{"compound": "Na3IrH6", "space_group": "P21/c", "method": "r²SCAN", "formation energy from the elements [eV atom⁻¹]": -0.45}
{"compound": "RuOsBeO", "space_group": "P3m1", "method": "r²SCAN", "net magnetic moment μ [μ_B/atom]": 0.00}
{"compound": "Hf3Zr3NiTe2", "space_group": "Amm2", "method": "r²SCAN", "volume [A^3/atom]": 20.8}
{"compound": "Sr2Al2SnSi", "space_group": "Imm2", "method": "r²SCAN", "computed electronic band gap [eV]": 0.00}
{"compound": "Mg3TeF4", "space_group": "P-4m2", "method": "r²SCAN, static, by perturbation theory", "powder-averaged static SHG coefficient [pm/V]": 0.06, "maximum static SHG coefficient for parallel polarizations [pm/V]": 0.08}
{"compound": "PON", "space_group": "Ima2", "method": "HSE06", "net magnetic moment μ [μ_B/atom]": 0.00}
{"compound": "Hg2P3Cl", "space_group": "C2/c", "method": "r²SCAN+rVV10", "frequency of the lowest Γ-point optical mode [1/cm]": 35, "highest phonon frequency at Γ with the non-analytical term correction [1/cm]": 464, "mean polar phonon frequency [1/cm]": 89}
{"compound": "TmIr3B2", "space_group": "P6/mmm", "method": "r²SCAN", "formation energy from the elements [eV atom⁻¹]": -0.77}